tetragonal Si<sub>2</sub>GeC (No. 115)
functional: DFT (PBE)
cell volume per atom: 15.4 Å³/atom

LiSn (P2/m)
functional: DFT (PBE)
formation energy per atom: -0.34 eV atom⁻¹
measured: LiSn (ζ): formation enthalpy = -70.2 kJ/mol